r2SCAN+SOC gives Cd substituting for In (next to 12 In) in AuAg4In3 (P-6m2) (1 in 12) (remark: doubtful) a density of states within about 0.4 eV of the Fermi level of 0.293 states/eV per atom.
r²SCAN predicts that Ga substituting for Ge in CaPd2Ge2 (I4/mmm) (25% Ga) has a density of states within about 0.4 eV of the Fermi level of 0.486 states/eV per atom.
GGA-PBEsol predicts that Ga substituting for Si in C40 TaSi2 (P6222) (5.56% Ga) has a density of states within about 0.4 eV of the Fermi level of 0.293 states/eV per atom.
GGA-PBE predicts that an Ag_Pt center in NiAs-type PtSn (P63/mmc) (6.25% Ag) has a density of states within about 0.4 eV of the Fermi level of 0.407 states/eV per atom.